Computed values

Task: estimate the PBE result for Ta4Cu3Al3Si2 (Amm2).
Answer: volume 14.4 Å³/atom

Q: What does r2SCAN give for hexagonal Be₂AcYbSi₂ (P6₃/mmc, No. 194)?
A: The volume is 19.9 Å³/atom.

Task: estimate the PBE result for orthorhombic ZnRhLa (Pnma, No. 62).
Answer: volume 20.9 Å³/atom

Q: What does PBEsol give for ScRh2Pb (Fm-3m)?
A: The volume is 16.8 Å³/atom.